[hybrid DFT (HSE06)] B5C2N5 in P-1, No. 2: theoretical band gap = 2.16 eV
[HSE06 with spin-orbit coupling] SiBCP in P3m1: theoretical band gap = 1.44 eV
[hybrid DFT (HSE06)] Ga2CdMg2BaGe2O10F2 in C2, No. 5: theoretical band gap = 4.57 eV
[hybrid DFT (HSE06)] AlGa2InO6 in P21/m, No. 11: theoretical band gap = 4.09 eV
[hybrid DFT (HSE06)] Ti3Nd2O9 in P-3c1, No. 165 (remark: 4f levels left out): theoretical band gap = 3.81 eV
[optB86b-vdW] Ga8Te3S5 in R3m, No. 160: theoretical band gap = 0.79 eV
[evGW0] GaIrTaLi in F-43m, No. 216: theoretical band gap = 1.25 eV
[hybrid DFT (HSE06)] Na3CO3F in R-3c, No. 167: theoretical band gap = 6.54 eV
[r2SCANh] AgSbO3 in Pnn2, No. 34: theoretical band gap = 1.99 eV [measured: AgSbO3 (phase not stated): band gap 2.3 eV]
[DFT (r2SCAN)] NiLuGe in Pnma, No. 62: theoretical band gap = 0.00 eV
[DFT (r2SCAN)] YHf2 in P6/mmm: theoretical band gap = 0.00 eV
[r2SCAN+U] Cr3Mg2Li3Si4O16 in C2/m, No. 12: theoretical band gap = 2.44 eV